GaMn4Ta3 (space group #123) | r2SCAN+SOC | orbital moment μ_L of Ga for spins parallel to the c axis: -0.005 μB | m_L(Ga) with spins along the a direction: -0.004 μB
FeSc6As2 (space group #189) | r2SCAN+SOC | orbital moment μ_L of Fe for spins parallel to the c axis: 0.038 μB | m_L(Fe) with spins along the a direction: 0.040 μB
MgFeAlO4 (space group Imma) | r2SCAN+SOC | m_L(Fe) with spins along the a direction: 0.016 μB | orbital moment μ_L of Fe for spins parallel to the c axis: 0.015 μB
Co2LaBC (space group #63) | r2SCAN+SOC | orbital magnetic moment of boron with spins along the b axis: -0.003 μB | m_L(B) with spins along the a direction: -0.003 μB
Fe5Ir (space group P4/mmm) | r2SCAN+SOC | orbital moment μ_L of Ir for spins parallel to the c axis: 0.097 μB | Ir orbital magnetic moment (spin quantization axis along [110]): 0.093 μB
CoIr2Si (space group #63) | r2SCAN+SOC | orbital moment μ_L of Ir for spins parallel to the c axis: 0.011 μB | orbital moment μ_L of Si for spins parallel to the c axis: 0.001 μB | orbital magnetic moment of iridium with spins along the b axis: 0.025 μB | orbital magnetic moment of cobalt with spins along the b axis: 0.068 μB | orbital magnetic moment of silicon with spins along the b axis: -0.006 μB
CaGeIrO6 (space group #163) | r2SCAN+SOC | local orbital moment on Ir with [0.22 0 1] as the spin quantisation axis: -0.033 μB | local orbital moment on O with [0.22 0 1] as the spin quantisation axis: 0.014 μB | local orbital moment on Ir with [1 0 −0.06] as the spin quantisation axis: 0.003 μB | local orbital moment on O with [1 0 −0.06] as the spin quantisation axis: 0.011 μB
Ga4Fe4La3 (space group #217) | r2SCAN+SOC | Fe orbital magnetic moment (spin quantization axis along [1 0 −1]): 0.056 μB | Ga orbital magnetic moment (spin quantization axis along [1 0 −1]): -0.002 μB | orbital magnetic moment of iron with spins along the b axis: 0.053 μB | orbital magnetic moment of gallium with spins along the b axis: -0.002 μB